compound & space group & case & method & remark & result \\
\hline
rhombohedral Bi2Se3 & - & Pd_i center & DD-RSH-CAM & - & shortest Pd–Se separation, defect charge +2 2.69 Å; shortest Pd–Se separation, defect charge +1 2.69 Å; shortest Pd–Se separation, defect charge 0 2.55 Å \\
cubic Nb & No. 229 & unsupported (110) film with a thickness of 3.99 nm, made, 17-monolayer film, J ∥ [1-1-1], 300 K & r²SCAN & not checked against measurements; a lower magnetic state may have been missed & ballistic conductance normalised to width 77.5 G₀/nm; ballistic conductance per unit cross-sectional area 1.50 ×10¹⁵ S/m²; ballistic conductance per unit area relative to bulk 0.813; bulk-normalized conductivity (CRTA, same τ as bulk) 0.693 \\
a free-standing (111) film of 5 cation layers cut from rhombohedral (R3) HfO2 & - & indexed on a 5.1 × 5.1 × 5.1 Å cell, with 2 × (O replaced by 2 F) on each face per 44 Å² cell, faces named by its polarization as cut & r²SCAN on r²SCAN+rVV10 geometries & not checked against measurements & energy of the parent bulk crystal relative to the bulk monoclinic (P21/c) phase 203.7 meV per cation \\
substrate-free film of 6 cation layers cut parallel to (001) from crystalline GeO2 of the α-PbO2 structure type (Pbcn) & - & 5 H2O adsorbed per side per 46 Å², (2×1) surface unit cell, indices of the 4.3 × 5.3 × 4.8 Å bulk cell & r²SCAN+rVV10 & not checked against measurements & ⟨M–O⟩ bond length of 3-coordinated surface O atoms 1.89 Å; average q_Bader of surface O bound to 3 cations -1.30 e; mean cation–OH bond distance for 1-fold coordinated OH at the surface 1.86 Å; mean net Bader charge of OH attached to 1 cation at the surface -0.64 e; mean bond distance from surface OH to its 2 neighbouring cations 1.90 Å; Bader group charge averaged over surface OH species with 2-fold cation coordination -0.64 e \\
SiO2 & P41212 & α-cristobalite structure, in shear on (011) along [100], other stresses relaxed & r²SCAN & - & shear force per unit deformed area at 42% shear strain 14.9 GPa; shear force per unit deformed area at 45.5% shear strain 16.5 GPa; shear force per unit deformed area at 47.2% shear strain 17.0 GPa \\
C_i near SiO2/4H-SiC on the polar (0001) and (0001̄) faces (model 3) & - & 4.9 Å into the amorphous SiO2 from interface 1, the Si face, (0001), of 4H-SiC against SiO2, bonded to 1 O + 1 Si at charge +2, bonded to 1 O + 2 Si at charge -1, Fermi level at the VBM of 4H-SiC, against graphite & r²SCAN & one site in one model; includes a wider rearrangement of the stack; not checked against measurements & defect formation energy in charge state 0 4.78 eV; defect formation energy in charge state -1 6.95 eV \\
cubic ZrBaO3 & No. 221 & mode I cleavage on (110), ideal cubic perovskite, cut sharing one atomic plane between the two sides, O terminating both halves & HSE06 on r²SCAN geometries & not checked against measurements & ideal work of separation to form two surfaces relaxed with (1×1) periodicity 2.57 J/m² \\
unmodified nickel (111) & - & ordered monolayer of the thiol C6H6S (R-SH → RS* + ½ H2, R = phenyl), 4.81 molecules/nm², 2 per cell & BEEF-vdW on rev-vdW-DF2 geometries & not checked against measurements; uncertain by about 0.2 μB & coating-induced spin moment change of the ferromagnetic slab -0.3 μB per molecule \\
amorphous indium zinc oxide with an atomic In:Zn ratio of 1:3 & - & Zn atom (bonded to 4 O; 3.97 Å from the defect) at interstitial H (charge +1; as a hydroxyl; nearest metals Zn at 2.4 Å, Zn at 2.5 Å, Zn at 2.7 Å, In at 2.8 Å and Zn at 3.0 Å) & r²SCAN & not checked against measurements; a learned potential made the glass; without the cell's charged background, about 0.2 eV higher per unit of positive charge; with the core hole its sign may differ & initial-state ΔBE(Zn 1s) vs. the Zn mean in the defect-free film -0.17 eV; initial-state contribution to the Zn 1s binding energy shift, referenced to the same atom with no defect present 0.01 eV \\
amorphous InGaZnO4 with 6.9 OH per nm² & - & band of the O-H stretch of weakly hydrogen-bonded OH bonded to Ga and In (one mode per cell) at the reacting site after the step O-H* + Si2Cl6 → O-Si(SiCl3)Cl2* + HCl (SiCl3 = trichlorosilyl), 1.2 nm² cell & GGA-PBEsol & one small patch, and a learned potential made the glass; the product may have lower forms & bond length averaged over the stretching bonds 0.982 Å \\
clean Ge(001)-(2×1) & - & reaction In (adatom) + Ge (top layer) → In (top layer) + Ge (adatom) (an adatom's exchange into the top layer), 2.56 nm² slab cell & rev-vdW-DF2//r²SCAN+rVV10 & not checked against measurements; may be too high, as neighbouring dimers tilt alike at a saddle & ΔE‡ 1.05 eV; ΔE‡_rev 0.60 eV \\
aqueous cleavage of the Si-H bond of Si(OSiH3)(SiH3)2-H (a cluster model of silicon's native oxide) by F⁻ with NH4⁺ & - & associative route in 1 M pre-associated etchant with 3 extra explicit solvent waters & ωB97M-V/SMD//B3LYP-D4 & this method missed its lab check & ΔG‡ at 25 °C (maximum rise in G from the reactants or any prior minimum) 75.0 kJ/mol; log10 of the per-bond transition state theory rate in s⁻¹ at 25 °C with 1 M preformed etchant complex -0.3 \\
amorphous gallium zinc oxide with an atomic Ga:Zn ratio of 1:1 & - & Ga atom (neighbours O at 1.86, 1.87 and 2.06 Å; nearest metal Ga at 3.01 Å; 1.84 Å from the defect) with the most spin in its sphere at an O vacancy holding one H (charge 0; as H on metal; the missing O was bonded to 2 Ga and 1 Zn; nearest metals Ga at 1.8 Å, Ga at 1.8 Å, Ga at 3.5 Å, Zn at 3.6 Å and Zn at 3.6 Å) & r²SCAN & a learned potential made the glass; this form is never the stable one in HSE06 & local s spin magnetization inside the PAW sphere 0.213 electrons; on-site p spin magnetisation within the PAW radius 0.112 electrons; n_d↑ − n_d↓ in the atom's PAW sphere -0.001 electrons \\
a-InGaZnO (In:Ga:Zn = 3:2:1) & - & In atom (neighbours O at 2.04, 2.11, 2.23, 2.23 and 2.36 Å; H at 1.78 Å; nearest metal Ga at 3.09 Å; 1.78 Å from the defect) at interstitial H (charge -1; as H on metal; nearest metals In at 1.8 Å, In at 2.2 Å, Zn at 2.8 Å, In at 3.2 Å and Ga at 3.4 Å) & LAK on r²SCAN geometries & such values missed their lab check, which had only other elements; a learned potential made the glass; usually not the lowest form at this charge; the sign means little, as η is near 1 & C_Q(¹¹⁵In) -272 MHz; asymmetry parameter η of the electric field gradient tensor 1 \\
gaseous CuH(hfac) & - & name: (hexafluoroacetylacetonato)hydridocopper & binary-encounter-Bethe (BEB) theory on G0W0 levels//ωB97X-D3(BJ) & not checked against measurements & 100 eV total electron ionisation (EI) cross-section 21.1 Å²; 200 eV total electron ionisation (EI) cross-section 19.4 Å²; 500 eV total electron ionisation (EI) cross-section 13.0 Å²; 1000 eV total electron ionisation (EI) cross-section 8.34 Å² \\
4H-SiC & No. 186 & Pd_Si center, 4H polytype, charge -2, spin 1, on the hexagonal site of Si, about C3v symmetry, nucleus: C with 3 Si at 1.80 Å and 1 Pd at 2.14 Å, 2.14 Å from the atom with the most spin & r²SCAN on HSE06 geometries & the ground state is unsure & site spin magnetisation (Voronoi-cell integration) 0.032 electrons \\
La/H co-substituted polar orthorhombic HfO2, La at 6.25% of the cation sublattice and H at 3.12% of the anion sublattice & - & zero stress, one Hf30La2O62H2 SQS supercell, coherent switching path through the t-phase & GGA-PBEsol & not checked against measurements; the tetragonal structure is distorted & switching barrier E_b 78.4 meV per formula unit; E_reversed − E_initial (dopants fixed in place) 36.9 meV per formula unit; half of the polarisation reversal 2P_s along the c-axis 48.8 μC/cm² \\
V_Si near the SiO2/Si(001) interface, model 3 & - & 4.9 Å into the Si from interface 1, at a site bonded to 4 Si & TASK & one site in one model; a metastable level in HSE06; a nearby site is lower; a lower state of another sort isn't counted; a broken-symmetry spin state; the same calculation in HSE06 missed its lab check & 0/-2 trap level above the silicon valence band edge 0.51 eV \\
amorphous gallium zinc oxide with an atomic Ga:Zn ratio of 1:2 & - & O atom (bonded to 3 Zn; 3.06 Å from the defect) at an O vacancy holding one H (charge -1; as H on metal; the missing O was bonded to 1 Ga and 3 Zn; nearest metals Zn at 1.3 Å, Ga at 1.7 Å, Zn at 2.0 Å, Zn at 2.1 Å and Zn at 3.2 Å) & r²SCAN & not checked against measurements; a learned potential made the glass; it may ionize in a larger cell; metals trap two of the electrons, and in HSE06 such forms are almost never as stable as charge +1; without the cell's charged background, about 0.2 eV higher per unit of positive charge; with the core hole its sign may differ & initial-state ΔBE(O 1s) vs. the O mean in the defect-free film -0.64 eV; initial-state contribution to the O 1s binding energy shift, referenced to the same atom with no defect present 0.00 eV \\
the reaction NH3* → NH2* + H* on Mo(110) precovered with 12.5 CO per nm² & - & 1.12 nm² cell & rev-vdW-DF2 & not checked against measurements & Δ_rE for separately adsorbed species -0.09 eV \\
zinc blende InP & - & Ru_In center, charge state +1 & r²SCAN & - & 4-atom average of the P net atomic charge (Bader) at 2.3 Å from the defect center -0.58 e; 11-atom average of the In net atomic charge (Bader) at 4.1 Å from the defect center 0.81 e \\
ordered Hf0.5Zr0.5O2 & No. 2 & Re_Hf center, ordered alloy & r²SCAN & - & Bader charge of the Re atom in charge state +3 3.07 e; Bader charge of the Re atom in charge state +2 2.84 e; Bader charge of the Re atom in charge state +1 2.59 e; Bader charge of the Re atom in charge state 0 2.28 e; Bader charge of the Re atom in charge state -1 1.89 e; Bader charge of the Re atom in charge state -3 1.08 e \\
Zr(N(CH3)2)Cp adsorbed on Al-terminated D023-ZrAl3(110) & - & - & r²SCAN+rVV10//rev-vdW-DF2 & the same calculation in rev-vdW-DF2 missed its lab check & formation energy relative to Zr(s), CH4(g), NH3(g) and H2(g) 4.74 eV \\
amorphous indium gallium oxide with an atomic In:Ga ratio of 2:1 & - & O atom (bonded to 4 In at 2.06 to 2.36 Å), quenched structure 4, no defects & r²SCAN & such values missed their lab check; a learned potential made the glass & nuclear quadrupole coupling constant C_Q of ¹⁷O 1.42 MHz; asymmetry parameter η of the electric field gradient tensor 0.36 \\
monoclinic Ga2O3 & - & In_Ga–V_Ga center, charge -1, spin 1, on the Ga site with 4 O at a mean 1.84 Å and the Ga site with 6 O at a mean 2.00 Å, about Cs symmetry, nucleus: O with 2 Ga at 1.97 to 1.98 Å, 7.45 Å from the atom with the most spin & HSE & - & spin-up minus spin-down p occupation in the atom's PAW sphere 0.732 electrons \\
protolytic elimination of HBr from WBr3Cl2 + HCl to form WBr2Cl3 in the gas phase & - & - & ωB97X-D3(BJ) & - & reaction entropy ΔS_r (298 K, 1 bar) -3.6 J/(mol K); ΔZPE of reaction -0.6 kJ/mol \\
gas-phase oxygen transfer NbHCp2 + N2O → NbH(O)Cp2 + N2 & - & - & transition-state theory with Eckart tunneling on PW6B95-D3(BJ)//ωB97X-D3(BJ) & the same calculation in ωB97M-V missed its lab check on rates; needs a change of spin, so may be far slower; a far lower saddle may exist; overstated, as the saddle lies below the reactants & common logarithm of the limiting high-pressure second-order rate constant in cm³/(molecule·s) at 100 °C via the singlet pathway -9.4; common logarithm of the limiting high-pressure second-order rate constant in cm³/(molecule·s) at 200 °C via the singlet pathway -9.5; common logarithm of the limiting high-pressure second-order rate constant in cm³/(molecule·s) at 300 °C via the singlet pathway -9.8; common logarithm of the limiting high-pressure second-order rate constant in cm³/(molecule·s) at 400 °C via the singlet pathway -10.3 \\
amorphous In-Ga oxide (In:Ga = 1:1) & - & In atom (bonded to 6 O at 2.04 to 2.39 Å), defect-free, quenched sample 7 & HSE06 on r²SCAN geometries & such values missed their lab check, which had only other elements; a learned potential made the glass & C_Q(¹¹⁵In) 272 MHz \\
reactant complex of the gas-phase ligand exchange Ti(N(CH3)2)3Cp + AlCl3 → Ti(N(CH3)2)2CpCl + Al(N(CH3)2)Cl2 & - & total electron spin 0 & PW6B95-D3(BJ)//ωB97X-D3(BJ) & not checked against measurements & H(298 K) − ΣH(free reactants, 298 K) -183.3 kJ/mol \\
Al2O3 on (001) silicon & - & O atom (bonded to 3 Al at 1.79 to 1.93 Å; 2.5 Å from the defect's centre; 4.6 Å into the amorphous Al2O3 from the interface) at an O vacancy (charge 0; 4.3 Å into the amorphous Al2O3 from the interface) in a stack & r²SCAN ΔSCF on HSE06 geometries & atoms' shifts narrowly missed their lab check; one small model of the interface & O 1s core-electron binding energy shift (ΔCEBE), zeroed at the interior average of the amorphous Al2O3 film without the defect -0.43 eV \\
monoclinic ZrO2 & P21/c & Cl on O's site next to Mg on Zr's site, charge -2, spin 1/2, on the O site with 3 Zr at a mean 2.09 Å, about C1 symmetry, nucleus: Zr with 7 O at 2.05 to 2.29 Å, 3.29 Å from the atom with the most spin & HSE & hardly checked against measurements for such a metal; much of the isotropic part may be the PAW potential's error; the isotropic part is numerically unsure by about 3 MHz; the orbital term is left out, and may be large; the isotropic part lacks core polarization & a_iso(⁹¹Zr) 6.88 MHz \\
vacant Si site near the boundary between Si3N4 and a Si(111) substrate & - & 3.7 Å into the Si from interface 1, at a site bonded to 4 Si & HSE & one site in one model; one charge is only metastable; the defect moves or rebonds away from this site; this method missed its lab check; includes rebonding & vertical charge transition level above the Si VBM (charge +1 → 0) 0.76 eV; structural relaxation energy after vertical charging, q = +1 to q = 0 1.50 eV; mass-weighted atomic displacement on charge capture or emission, ΔQ (+1/0) 4.8 amu^½ Å \\